Calculated properties

We ran r2SCAN+rVV10 on CuGaTeS in Cc, no. 9 (temperature: 300) and found that its maximum directional lattice thermal conductivity at 300 K from the Boltzmann transport equation with r2SCAN is 9.89 W/(m·K), its r2SCAN-BTE orientationally averaged lattice thermal conductivity at 300 K in the isotopically pure limit is 8.99 W/(m·K), its four-phonon contribution to the total scattering rate of heat-carrying phonons at 300 K (BTE, r2SCAN) is 12.4 %, its phonon mean free path at which the normalized cumulative κL reaches 0.5 (BTE with r2SCAN, T = 300 K) is 157.4 nm, its lattice thermal conductivity along the a axis at 300 K from the Boltzmann transport equation with r2SCAN is 8.82 W/(m·K) and its r2SCAN lattice thermal conductivity κL in the b direction at 300 K from the phonon Boltzmann equation is 7.82 W/(m·K).
We ran r2SCAN+rVV10 on Mg₃Te₂S in Cc, no. 9 and found that its maximum directional lattice thermal conductivity at 300 K from the Boltzmann transport equation with r2SCAN is 7.68 W/(m·K).
When In₂AlAs₃ in I-4m2, no. 119 is calculated with r2SCAN+rVV10, the maximum directional lattice thermal conductivity at 300 K from the Boltzmann transport equation with r2SCAN is 20.22 W/(m·K).
We ran r2SCAN+rVV10 on Li₂HgSiTe₄ in I-42m, no. 121 and found that its maximum directional lattice thermal conductivity at 300 K from the Boltzmann transport equation with r2SCAN is 1.60 W/(m·K).
When NbFeSb in F-43m is calculated with DFT-r2SCAN, the maximum directional lattice thermal conductivity at 300 K from the Boltzmann transport equation with r2SCAN is 30.50 W/(m·K).
We ran DFT-r2SCAN on Al₂Si₂O₇ in C2/c, no. 15 and found that its maximum directional lattice thermal conductivity at 300 K from the Boltzmann transport equation with r2SCAN is 24.08 W/(m·K).
When vysotskite (PdS) in P4₂/m, no. 84 is calculated with DFT-r2SCAN, the maximum directional lattice thermal conductivity at 300 K from the Boltzmann transport equation with r2SCAN is 24.29 W/(m·K).
When K₂As₂P in Fmmm, no. 69 is calculated with r2SCAN+rVV10, the maximum directional lattice thermal conductivity at 300 K from the Boltzmann transport equation with r2SCAN is 0.95 W/(m·K).
We ran DFT-r2SCAN on AgCu₂PS₄ in Pmn2₁, no. 31 and found that its maximum directional lattice thermal conductivity at 300 K from the Boltzmann transport equation with r2SCAN is 1.33 W/(m·K).
We ran r2SCAN+rVV10 on NdScI3 in C2/m and found that its maximum directional lattice thermal conductivity at 300 K from the Boltzmann transport equation with r2SCAN is 3.43 W/(m·K).
When Au₂SnF₈ in P-1, no. 2 is calculated with r2SCAN+rVV10, the maximum directional lattice thermal conductivity at 300 K from the Boltzmann transport equation with r2SCAN is 2.18 W/(m·K).
We ran DFT-r2SCAN on cubic ZnIn₂S₄ (temperature: 300) and found that its maximum directional lattice thermal conductivity at 300 K from the Boltzmann transport equation with r2SCAN is 6.42 W/(m·K), its r2SCAN-BTE orientationally averaged lattice thermal conductivity at 300 K in the isotopically pure limit is 6.45 W/(m·K), its four-phonon contribution to the total scattering rate of heat-carrying phonons at 300 K (BTE, r2SCAN) is 9.2 %, its phonon mean free path at which the normalized cumulative κL reaches 0.5 (BTE with r2SCAN, T = 300 K) is 148.7 nm, its lattice thermal conductivity along the a axis at 300 K from the Boltzmann transport equation with r2SCAN is 6.42 W/(m·K) and its r2SCAN lattice thermal conductivity κL in the b direction at 300 K from the phonon Boltzmann equation is 6.42 W/(m·K).